Simulation summary

kesterite Cu2GeTe4Zn, S dopant on a Te site, 1 out of 16 by HSE06 => calculated gap between filled and empty levels 0.598 eV
Ge3LaPt (P2/m, #10), Al dopant on a Ge site (site 2 of 3), doped with 8.33% aluminum by r2SCAN => density of states within about 0.4 eV of the Fermi level 0.330 states/eV per atom
AlC2SiTi4 (P-6m2, #187), (11-20) surface, 6.1 Å thick by r2SCAN => work function 3.11 eV
B5N4P (Imm2, #44), Si dopant on a N site (site 2 of 2), 1 out of 20 by MACE-MPA-0 (machine-learned potential) => substitution energy 5.85 eV
GeHf2 (I4/mcm, #140), Bi dopant on a Ge site, 1 out of 8 by r2SCAN => lattice constant a 6.648 Å, lattice constant c 5.350 Å, mean distance from the doped site to its 10 nearest neighbours 2.902 Å, change in volume per atom 2.643 %
Si6TaVW (Fmm2, #42) by HSE06 (remark: doubtful: it includes the strain energy of another functional's geometry) => formation energy -0.41 eV/atom
KNa2Cu3P2 (R-3m), Mg substituting for Na, 1 in 8 by PET-MAD-S 1.6 (machine-learned potential) => substitution energy 0.43 eV
Cd5S3Se2 (Immm, #71), (100) surface, 3.9 Å thick by r2SCAN => ionization energy 5.79 eV
CoTeY3 (P21/m, #11), (110) surface, 10.4 Å thick by HSE06 => density of states within about 0.2 eV of the Fermi level 0.665 states/eV per atom
Cu2V (P6/mmm, #191) by PBEsol => elastic Debye temperature 478.6 K
CaSn2S4 (Ama2) by HSE06 => calculated widest gap near the Fermi level 2.262 eV, calculated gap between filled and empty levels 2.262 eV
S2Se2SiSn2 (Cm, #8) by HSE06 (remark: doubtful: the cell and its end members may not have kept one structure) => energy of mixing from Sn2SiSe4 and Sn2SiS4 in the Cm structure -8.438 meV/atom